| Compound | Symmetry | System | Theory | Remark | E_surf [J m⁻²] |
|---|---|---|---|---|---|
| Rh | Fm-3m | (775) surface, unreconstructed, vicinal to (111) | LDA on rescaled PBEsol geometries | not checked against measurements | 2.82 |